| formula | symmetry | system | functional | Ag-induced change in net cell magnetic moment (one atom added) [Bohr magnetons] |
|---|---|---|---|---|
| Ni5Ge2 | P63cm | interstitial Ag | r2SCAN | 0.00 |